clean Si(001)-2×1, strained by −1.5% in its plane, reaction Si2H6(g) → Si2H5* + H* (dissociative adsorption) at the two atoms of one dimer (bare Si and bare Si), 2.29 nm² cell by r2SCAN+rVV10 -> TS distance between the two Si atoms that become bonded 2.89 Å, R(H-Si) in the transition-state geometry, new bond 1.62 Å, R(Si-H) in the transition-state geometry, bond broken 1.70 Å, lower bound on the size of the imaginary frequency along the reaction coordinate at the TS 130 cm⁻¹